DFT results

L12 Co3Ta, biaxial ε∥ = +0.8%, (111) plane | HSE | lowest optical phonon at the zone centre (negative if imaginary) 173.0 cm⁻¹
tetragonal CuNb3Ru4 (I4/mmm, tetragonal), biaxial ε∥ = -2.4%, (001) plane | GGA-PBEsol | lowest optical phonon at the zone centre (negative if imaginary) 105.7 cm⁻¹